First-principles data

According to DFT-PBEsol, InPS3Se (space group No. 1) (uniaxially strained by +3% along [001], zero transverse strain) (remark: without LO-TO splitting) has a highest zone-center phonon frequency of 532 cm⁻¹.
At the PET-OMAD-S (machine-learned potential) level, Ru4ZrMg (space group No. 216) (biaxially strained by +3% in the (001) plane) (remark: without LO-TO splitting) shows a highest zone-center phonon frequency of 293 cm⁻¹.
At the MACE-MPA-0 (machine-learned potential) level, SnTiTeSSe2 (space group No. 1) shows a highest zone-centre vibration of the computed cell of 351.3 cm⁻¹ and an energy of mixing from TiSnS2Se2 and TiSnTe2Se2 in the C2 structure of -4.456 meV/atom.
At the DFT (LDA) level, NaSbSSe (space group R3m) shows a formation energy of -0.67 eV per atom.